monoclinic Na2Cu2CrTe4 in C2/m, no. 12
functional: DFT-PBEsol
formation energy per atom: -0.36 eV/atom

Rh7Al in Fm-3m
functional: DFT-HSE06
remark: doubtful: it includes the strain energy of another functional's geometry
formation energy per atom: -0.37 eV/atom